DFT results

A sheet of MgBrAt (C2/m) (2 layers) was studied in rVV10, where its calculated lowest direct band-gap energy E<sub>dir</sub> equals 2.521 eV.
Mn<sub>2</sub>Ag<sub>13</sub>Bi<sub>6</sub>O<sub>18</sub> (R3m) (dopants close together) was studied in HSE06 (remark: doubtful: it includes the strain energy of another functional's geometry), where its E(pair) − E(isolated defects) equals 1.661 eV.
Within HSE06, a neutral P vacancy in AcZn2PN4 (I-42m) (32-atom cell, from the pure elements) (remark: doubtful: it includes the strain energy of another functional's geometry) is found to have a defect formation enthalpy ΔH<sub>f</sub> of 12.92 eV.
Sc2AsS (R-3m) was studied in SevenNet-0 (machine-learned potential), where its polycrystalline shear modulus in the Voigt-Reuss-Hill approximation equals 31.83 GPa, its polycrystalline Young's modulus (Hill) equals 83.89 GPa, its elastic modulus C<sub>11</sub> equals 112.2 GPa, its elastic modulus C<sub>12</sub> equals 50.85 GPa, its elastic modulus C<sub>13</sub> equals 61.63 GPa and its elastic modulus C<sub>33</sub> equals 121.1 GPa.
Within r²SCAN, Au substituting for Ru (4-fold site) in MgRu6As4 (P-6m2) (1 in 18) is found to have a lattice parameter along the a axis of 7.239 Å, a c of 3.693 Å, an average distance from the dopant site to its 4 nearest neighbors of 2.608 Å and a ΔV/V (per-atom volumes) of 1.165 %.
AlZn<sub>15</sub>S<sub>10</sub>Te<sub>6</sub> (P1) was studied in B1WC, where its calculated width of the largest electronic gap close to E<sub>F</sub> equals 1.392 eV and its calculated energy of the lowest unoccupied state relative to the highest occupied state equals 0.000 eV.
The (10-11) face of Ag<sub>2</sub>Al<sub>3</sub> (R-3m) (5.1 Å thick film) was studied in r²SCAN, where its calculated E<sub>gap</sub> equals 0.00 eV.
ordered GeSe<sub>0.5</sub>Te<sub>0.5</sub> (Pmc2<sub>1</sub>) was studied in rev-vdW-DF2, where its lowest zone-center optical phonon frequency (negative if imaginary) equals 18.90 1/cm.
Within r²SCAN+D3(BJ)-ATM, the (10-10) face of GaAl<sub>2</sub>P<sub>3</sub> (P31m) (17.3 Å thick film) is found to have a valence band maximum below the vacuum level of 5.78 eV.
The neutral point defect V<sub>Ag</sub> in Ba<sub>2</sub>SrAg<sub>6</sub> (P-31m) (27-site supercell) was studied in HSE06, where its density of states within about 0.4 eV of the Fermi energy equals 0.372 states/eV per atom.
Within PBEsol, the (1 0 0) face of FeAsO<sub>4</sub> (Pmn2<sub>1</sub>) (5.8 Å thick film) (remark: not the ground state) is found to have a valence band maximum below the vacuum level of 6.71 eV.
The point defect Ga<sub>Ge</sub> (site 1 of 2) in La<sub>8</sub>Ge<sub>5</sub>Bi (I-4) (substitution level 1/10) was studied in PBEsol, where its density of states within about 0.4 eV of the Fermi energy equals 0.692 states/eV per atom.
The point defect Br<sub>P</sub> (next to 3 Hf and 3 Zr) in ordered Hf<sub>0.25</sub>Zr<sub>0.75</sub>Sb<sub>0.5</sub>P<sub>0.5</sub> (P3m1) (substitution level 1/8) was studied in LDA, where its density of states within about 0.4 eV of the Fermi energy equals 0.315 states/eV per atom.
CdHg3Te4 (I-42m) was studied in r²SCAN, where its polycrystalline shear modulus in the Voigt-Reuss-Hill approximation equals 13.66 GPa, its polycrystalline Young's modulus (Hill) equals 36.80 GPa, its elastic modulus C<sub>11</sub> equals 50.57 GPa, its elastic modulus C<sub>12</sub> equals 34.84 GPa, its elastic modulus C<sub>13</sub> equals 34.90 GPa and its elastic modulus C<sub>33</sub> equals 50.72 GPa.
A neutral Te-on-Zn antisite (next to 4 S) in Cd3Zn2S4Te (Imm2) (30-atom cell) was studied in DD-r²SCANH, where its calculated width of the largest electronic gap close to E<sub>F</sub> equals 2.015 eV and its calculated energy of the lowest unoccupied state relative to the highest occupied state equals 2.015 eV.
The (11-20) surface of Sr3Ni3Ga4 (R3m) (5.1 Å film) was studied in r²SCAN, where its WF equals 3.02 eV.